DFT results

MoO<sub>2</sub>Br<sub>2</sub>* → MoO<sub>2</sub>Br* + Br* on Mo(321) precovered with 7.2 CO/nm², surface cell area 1.11 nm² by harmonic transition-state theory on rev-vdW-DF2 (remark: this method missed its lab check on clean surfaces' barriers; the layer rearranges into a higher form than its reference, and a lower one may exist; it may split as it lands; the saddle has no imaginary mode on a rigid slab; may be too fast, as any rise to the separated fragments isn't counted) -> log10(k<sub>1</sub>/s⁻¹), forward step, T = 200 °C 7.0, log10(k<sub>1</sub>/s⁻¹), forward step, T = 300 °C 8.0, log10(k<sub>1</sub>/s⁻¹), forward step, T = 400 °C 8.7
MoN (space group Pnma), Zn migration by the vacancy mechanism, on Mo's site, paired with a vacancy of Mo, axes b < c < a by optB86b-vdW on r2SCAN geometries (remark: not checked against measurements; the perfect host can distort, which makes this less sure; a structure wasn't relaxed in its final electronic state; activation energies built on it missed their lab check) -> E<sub>m</sub> along [010] 3.21 eV, upper bound on the migration barrier within the (100) plane 3.25 eV, upper-bound activation energy for migration in three dimensions 3.62 eV, highest transition-state energy among the impurity hops, referenced to the ground-state impurity–vacancy complex 0.22 eV
diamond-cubic germanium, substitutional Al paired with substitutional Sb, experimental lattice constants, q = 0, C_3v point group by RPBE -> ⟨d(Al–Ge)⟩ (defect Al, 3 neighbors, 64-site cell, 1 k-point) 2.414 Å
Sc_Zr at the 180° domain wall on (010) in polar orthorhombic ZrO<sub>2</sub> (space group Pca2_1), tetragonal mode in antiphase across the wall, in-register polar layers (Pbca-like), -1 charge state, defect position (0, 0, 0) in nonpolar parent cell units, one defect every 54 Å² of wall, wall motion via oxygen crossing the cation layer by LDA on r2SCAN+rVV10 geometries (remark: not checked against measurements; uncorrected for its images' field, which can attract the wall) -> energy barrier for the domain wall to step through the defect in the easier direction 0.722 eV, barrier to the wall stepping through the defect in the less favourable direction 0.723 eV, maximum cumulative energy rise as the domain wall passes the defect, easier direction 0.722 eV, ΔE<sub>barrier</sub> for the DW to pass the defect, overall, harder direction 0.723 eV
rutile germania, Mn-for-Ge substitution, charge 0, spin 3/2, about D2h symmetry, nucleus: Mn with 6 O at 1.88 to 1.91 Å, part of the defect and with the most spin by r2SCAN on HSE06 geometries -> integrated spin magnetization in the atom's Voronoi volume 2.797 electrons
reaction Zr(CH3O)(MeCp)2(CH3)* → Zr(CH3O)(MeCp)2* + CH3* on Al-terminated D023-ZrAl3(110) by rev-vdW-DF2 (remark: this method puts whole depositions too far uphill) -> ΔE<sub>rxn</sub> (species adsorbed separately) -0.73 eV
pristine Co(0001), surface Co atom (bonded to 9 Co, and to Ga of the adsorbate; level with the adsorbate-free surface's top heavy atom; one of 3 alike) beside the adsorbed product of the step GaMe3 → GaMe2* + Me*, adsorbate coverage of 1.19 per nm² by r2SCAN ΔSCF on r2SCAN+rVV10 geometries (remark: its lab check passed, but had no case like this; its calibration, in a metal, may not carry over; the product may have lower forms; about the mean of a spin-split line) -> Co 2p3/2 binding energy (referenced to the Fermi level, calibrated to one measured line) 778.37 eV
wet-etch step in which aqueous NH<sub>2</sub>OH, reacting through its O, breaks the Ga-O bond of Ga(OH)<sub>2</sub>(H<sub>2</sub>O)-OGa(OH)<sub>2</sub>(H<sub>2</sub>O) (cluster model for Ga<sub>2</sub>O<sub>3</sub>), 3 additional explicit waters, etchant concentration 1 mol/L, via initial coordination of the entering group to the metal by ωB97M-V/SMD//B3LYP-D4 (remark: this method missed its lab check; includes the metal's uptake of water; the metal may hold too few waters; forms with a further bridge, which can be much lower, were left out) -> electronic energy of TS1 (Ga–O bond formation and H transfer) relative to the separated reactants -63.0 kJ/mol, electronic energy ΔE of the intact-bond intermediate with a new non-aqua ligand on the metal, measured from the isolated reactants -98.6 kJ/mol, relative electronic energy of TS2 (Ga-O scission, separated reactants as zero) -67.1 kJ/mol
polar Pca2₁ HfO<sub>2</sub> with cation-site fractions of 6.25% Mg and 6.25% Mo, 0 GPa, one Hf<sub>28</sub>Mg<sub>2</sub>Mo<sub>2</sub>O<sub>64</sub> quasirandom supercell, lowest of the unconstrained ferroelectric switching paths found, 32 formula units by PBEsol (remark: not checked against measurements; the saddle is unconfirmed) -> polarization reversal barrier 38.8 meV per formula unit
Al-terminated NiAl(100) with an adlayer of F atoms, surface cell area 1.0 nm² by r2SCAN+rVV10//rev-vdW-DF2 (remark: not checked against measurements; the surface itself rearranges) -> E<sub>f</sub> per adsorbate at 14.1 nm⁻² (average, referenced to F<sub>2</sub>(g)) -4.89 eV
tetragonal STO, Mo-for-Ti substitution, charge +1, spin 1/2, about C1 symmetry, nucleus: O with 1 Mo at 1.94 Å, 1 Ti at 2.02 Å and 2 Sr at 2.72 to 2.76 Å, 1.94 Å from the atom with the most spin by r2SCAN on HSE06 geometries (remark: some of the distortion may be the host's own) -> C<sub>Q</sub>(¹⁷O) -1.57 MHz, integrated spin magnetization in the atom's Voronoi volume 0.053 electrons
indium gallium oxide (amorphous, 1 In per 5 Ga), O vacancy (charge +1; the missing O was bonded to 3 Ga; nearest metals Ga at 1.7 Å, Ga at 1.8 Å, Ga at 2.3 Å, Ga at 2.7 Å and Ga at 3.4 Å) by HSE06 (remark: not checked against measurements; a learned potential made the glass; the structure isn't a minimum in HSE06) -> energy relative to the average of the two neighboring charge states (positive if this form is never stable) 1.89 eV
TiI4 on Al-terminated Al3Ti(110) with a preadsorbed C2H5 density of 5.7 × 10¹⁴ cm⁻², 1.4 nm² cell by rev-vdW-DF2 -> largest Ti-I bond length inside the adsorbate 2.56 Å
hydroxylated hexagonal La2O3(0001), with 10.0 OH per nm², surface O atom (bonded to 3 La, and to Al of the adsorbate; 0.7 Å below the adsorbate-free surface's top heavy atom) beside the adsorbed product of the step O-H* + AlMe2(OiPr) → O-AlMe(OiPr)* + CH4, coverage 0.83 per nm² by r2SCAN ΔSCF on r2SCAN+rVV10 geometries (remark: its lab check passed, but had no case like this; one of several forms of this termination; the surface is metastable, as it has a lower form; the product may have lower forms; a little less sure, as it converged slowly) -> O 1s binding energy (referenced to the vacuum level of the adsorbate-free surface, calibrated to one measured line) 532.82 eV
tungsten (W) (space group Im-3m), ordered alloy with V substituting for 1 of 16 W atoms, charge-neutral W<sub>15</sub>V cell with Pm-3m symmetry, uniaxial tensile loading along [100], all other stress components relaxed to zero by r2SCAN -> length of the most stretched W–W bond at 12.5% tensile strain 3.579 Å, length of the most stretched W–W bond at 15% tensile strain 3.678 Å, length of the most stretched W–W bond at 17.5% tensile strain 3.784 Å, length of the most stretched W–W bond at 18.8% tensile strain 3.844 Å, length of the most stretched W–W bond at 20% tensile strain 3.896 Å
NH<sub>2</sub>O⁻-mediated Si–N bond breaking in the Si(NH<sub>2</sub>)<sub>3</sub>-N(SiH<sub>3</sub>)<sub>2</sub> cluster model of silicon nitride in water, extra explicit waters: 3, etchant: 1 M, mechanism: associative by ωB97M-V/SMD//B3LYP-D4 (remark: this method missed its lab check; no saddle was found, so a constrained structure stands in for it) -> electronic energy ΔE of the first TS (formation of the silicon-oxygen bond) with the isolated reactants as zero -27.3 kJ/mol
monoclinic zirconium dioxide, Cl-for-O substitution paired with a N-for-O substitution, charge -1, spin 1/2, on the O site with 4 Zr at a mean 2.21 Å and the O site with 3 Zr at a mean 2.09 Å, about C1 symmetry, nucleus: Zr with 6 O at 2.10 to 2.28 Å and 1 Cl at 2.42 Å, with the most spin by DD-PBE0 on HSE06 geometries (remark: hardly checked against measurements for such a metal; the orbital term is left out, and may be large; the isotropic part lacks core polarization) -> axial hyperfine parameter b of ⁹¹Zr (defined by A∥ = a + 2b) -10.2 MHz
4H-SiC (space group P63mc), S on C's site, 4H polytype, charge 0, Cs symmetry, atom: the defect's S, with 4 Si as neighbours by HSE06 at r2SCAN's lattice -> ω<sub>E</sub> (stiffest axis, all other atoms clamped) 417 cm-1
amorphous phase of In-Ga-Zn-O with 2:1:2 cation stoichiometry, O atom (bonded to 2 In and 1 Zn; to 2 In, 1 Ga and 1 Zn without the defect; 2.26 Å from the defect) at an O vacancy (charge +2; the missing O was bonded to 3 In; nearest metals In at 2.3 Å, In at 2.4 Å, In at 2.5 Å, Zn at 3.2 Å and In at 3.4 Å) by r2SCAN (remark: not checked against measurements; a learned potential made the glass; includes a lasting rearrangement of the glass; without the cell's charged background, about 0.2 eV higher per unit of positive charge; with the core hole its sign may differ) -> O 1s BE shift (initial state only) vs. mean O BE of the defect-free film 0.09 eV, initial-state O 1s core-level binding energy shift relative to the same atom in the defect-free structure 0.32 eV
an intermediate of the gas-phase ligand exchange BBr3 + TiCl4 → BBr2Cl + TiBrCl3, singlet, with both the old and the new bonds by r2SCAN-D4//ωB97X-D3(BJ) (remark: not checked against measurements) -> 298 K enthalpy referenced to the isolated reactants 25.9 kJ/mol
Zn<sub>3</sub>MgSe<sub>4</sub> (space group P-43m), Ba-for-Mg substitution, ordered phase of the alloy by DD-RSH-CAM (remark: this charge state isn't settled) -> shortest Ba–Se bond length, q = +1 2.97 Å, off-centre displacement of the Ba atom at charge +1 0.50 Å, shortest Ba–Se bond length, q = 0 2.97 Å, off-centre displacement of the Ba atom at charge 0 0.09 Å
HfO<sub>2</sub> in the polar orthorhombic Pca2_1 structure with N substituted on 3.12% and H on 3.12% of the anion sites, mechanically free Hf<sub>32</sub>O<sub>60</sub>N<sub>2</sub>H<sub>2</sub> cell, single-domain switching, spacer layers turning polar and polar layers nonpolar by r2SCAN+rVV10 (remark: this method missed its lab check; another path to the same state is lower; real films switch at far lower fields) -> intrinsic switching field from the maximum slope of the energy path, forward 19.3 MV/cm, E<sub>c</sub>,int from the path's maximum slope, backward direction 14.4 MV/cm
C-doped GaSb (F-43m, 5.5×10²⁰ cm⁻³, 3.12% of Sb sites substituted), non-SOC calculation, ordered array of charge-neutral dopants, undoped r2SCAN+rVV10 cell parameters by LAK on r2SCAN geometries (remark: not checked against measurements) -> free-hole density normalized to the dopant density (p/N<sub>dop</sub>) 1
M-phase (P21/c) Hf<sub>0.5</sub>Zr<sub>0.5</sub>O<sub>2</sub> (-111) film with 6 layers of metal ions and vacuum on both sides, Hf and Zr in alternate planes, bare, doped with 1 Ta for Hf and 1 N for O per 44 Å² cell, dopants in the middle layers by r2SCAN+rVV10 (remark: not checked against measurements) -> min. Ta–N dist. 1.99 Å, mean change of the bond vectors well away from the dopants 0.01 Å